When Ca3Ag [P-6m2] is calculated with HSE06, the density of states within about 0.2 eV of the Fermi energy is 0.725 states/eV per atom, the Hill-averaged shear modulus G_H is 6.87 GPa, the Young's modulus E in the Hill approximation is 18.48 GPa, the C11 is 25.27 GPa, the C12 is 18.13 GPa and the C13 is 12.77 GPa.